Simulation summary

bare Cu(111) surface, Ge atom (in Ge2H5; bonded to 3 H and Ge) of reacted Ge2H6 (split into Ge2H5 (on Cu) and H (on Cu)), adsorption density 1.14 nm⁻² by PBEsol ΔSCF on r2SCAN+rVV10 geometries (remark: not checked against measurements; a 3p hole stands in for the 3d one; other products may be lower) -> vacuum-referenced Ge 3d5/2 binding-energy shift (work function of the adsorbate-free surface added) vs. gas-phase Ge2H6 (Ge bonded to 3 H and Ge) -1.81 eV